DFT results

With r2SCAN meta-GGA, we obtain for Cd3BeO4 in I-42m a density of 6.48 g/cm3, an energy relative to competing phases of 129 meV per atom and a cohesive energy Ec of 3.84 eV/atom.
With r²SCAN+U, we obtain for CaVO2 in #227 a density of 4.40 g/cm3 and an energy relative to competing phases of 30 meV per atom.
Calculations on Nb3S2 in #139 with r²SCAN+rVV10 yield a density of 6.61 g/cm3, an energy relative to competing phases of 69 meV per atom, a cohesive energy Ec of 6.18 eV/atom and a DOS(EF) of 0.41 per eV per atom.
With r2SCAN meta-GGA, we obtain for Fe14CoGe in Cmmm a density of 8.04 g/cm3, an energy relative to competing phases of 14 meV per atom, a cohesive energy Ec of 4.67 eV/atom and a DOS(EF) of 0.49 per eV per atom.
Calculations on Sr2SbCl in #166 with r2SCAN meta-GGA yield a density of 3.96 g/cm3, an energy relative to competing phases of 94 meV per atom and a cohesive energy Ec of 3.67 eV/atom.
With r2SCAN meta-GGA, we obtain for HfNbInC in #164 a density of 9.91 g/cm3, an energy relative to competing phases of 14 meV per atom and a DOS(EF) of 0.25 per eV per atom.
Calculations on Ti3Al2 in I4/mmm with r2SCAN meta-GGA yield a density of 3.98 g/cm3, an energy relative to competing phases of 24 meV per atom, a cohesive energy Ec of 4.61 eV/atom and a DOS(EF) of 0.73 per eV per atom.
Calculations on Na6GaNb3Si6O24 in P1 with r2SCAN meta-GGA yield a density of 3.43 g/cm3, an energy relative to competing phases of 41 meV per atom and a cohesive energy Ec of 5.85 eV/atom.
Calculations on Zr4TiN5 in #166 with r2SCAN meta-GGA yield a density of 6.94 g/cm3, an energy relative to competing phases of 43 meV per atom, a cohesive energy Ec of 7.05 eV/atom and a DOS(EF) of 0.35 per eV per atom.
With r2SCAN meta-GGA, we obtain for Ni4InSb in #187 a density of 9.60 g/cm3, an energy relative to competing phases of 105 meV per atom, a cohesive energy Ec of 3.99 eV/atom and a DOS(EF) of 0.63 per eV per atom.
With r²SCAN+rVV10, we obtain for Mg2PN3 in #36 a density of 3.14 g/cm3, an energy relative to competing phases of -247 meV per atom and a cohesive energy Ec of 4.77 eV/atom.
With r2SCAN meta-GGA, we obtain for Zr2CuSi2 in #12 a density of 6.14 g/cm3, an energy relative to competing phases of 7 meV per atom, a cohesive energy Ec of 5.73 eV/atom and a DOS(EF) of 0.42 per eV per atom.
Calculations on Al5As3S3 in Pmm2 with r²SCAN+rVV10 yield a density of 3.05 g/cm3, an energy relative to competing phases of 35 meV per atom and a cohesive energy Ec of 4.24 eV/atom.
With r2SCAN meta-GGA, we obtain for Nb2Cr2C3 in #63 a density of 7.14 g/cm3, an energy relative to competing phases of 183 meV per atom, a cohesive energy Ec of 6.29 eV/atom and a DOS(EF) of 0.38 per eV per atom.
With r2SCAN meta-GGA, we obtain for Mg6Sn2Ge in #164 a density of 3.46 g/cm3, an energy relative to competing phases of 14 meV per atom and a cohesive energy Ec of 2.57 eV/atom.
Calculations on lanthanum metaphosphate in #20 with r²SCAN+rVV10 yield a density of 3.49 g/cm3, an energy relative to competing phases of -4 meV per atom and a cohesive energy Ec of 5.86 eV/atom. Experimentally, LaP3O9 (amorphous) has a density of 3.26 g/cm³ (melt-quenched glass).